First-principles data

crystal	system	method	remark	shift of the onset of the O K-edge absorption (relative to the same atom without the defect) [eV]	shift of the centroid of the O K-edge absorption (relative to the same atom without the defect) [eV]
low-density amorphous InGaZnO4 (5.24 g/cm³)	O atom (of a hydroxyl; neighbours Zn at 2.03 Å (which has 4 O), Zn at 2.08 Å (4 O), Zn at 2.10 Å (4 O); H at 0.966 Å; 0.97 Å from the defect) at interstitial H (charge +1; as a hydroxyl; nearest metals Zn at 2.7 Å, Zn at 2.7 Å, Zn at 2.7 Å, Zn at 3.5 Å and In at 3.8 Å)	LAK with a full core hole on r2SCAN geometries	such values missed their lab check; a learned potential made the glass	2.34	1.06